Calculated properties

gas-phase reaction TaF4(NEt2) → TaHF4 + EtN=CHMe
functional: PBE0-D3(BJ)
remark: not checked against measurements; the saddle lies below the separated products
enthalpy of activation, ΔH‡, at T = 298 K for one step: 172.6 kJ/mol
entropy of activation at 298 K and 1 bar (one step): -7 J/(mol K)